Formula & Symmetry & System & Theory & Remark & Ionization energy [eV] \\
\hline
SrAuP & P213 & (110) surface, 9.3 Å film & HLE16 & - & 3.26 \\
In$_2$Ga$_3$N$_3$As$_2$ & Cm, no. 8 & (010) face, film thickness 5.4 Å & PBEsol & - & 5.22 \\
rubidium potassium zinc phosphide RbKZn$_2$P$_2$ & P$\bar{3}$m1, no. 164 & (11$\bar{2}$0) face, film thickness 8.1 Å & r²SCAN+rVV10 & - & 3.78 \\
strontium magnesium selenide SrMgSe$_2$ & R$\bar{3}$m, no. 166 & (10$\bar{1}$0) face, film thickness 9.5 Å & PBEsol & doubtful: the cells may differ in a second way, such as a distortion that only some of them made, so their differences needn't come from the stated change & 4.42 \\